First-principles data

r²SCAN+rVV10 run on Sn2BF6Br (P1) finished: density = 4.09 g/cm³, cohesive energy = 4.47 eV/atom
r²SCAN+rVV10 run on AgPb2SbTe4 (Cmmm) finished: density = 7.70 g/cm³, energy above competing phases = 52 meV/atom, cohesive energy = 3.02 eV/atom, states at Fermi level = 0.03 per eV per atom
DFT-r2SCAN run on Li2RhGe (lithium rhodium germanide) (Fm-3m) finished: density = 6.30 g/cm³, cohesive energy = 3.38 eV/atom, states at Fermi level = 0.36 per eV per atom
DFT-r2SCAN run on Ba2CuPdF2 (R3m) finished: density = 5.90 g/cm³, energy above competing phases = 104 meV/atom, cohesive energy = 4.49 eV/atom, states at Fermi level = 0.18 per eV per atom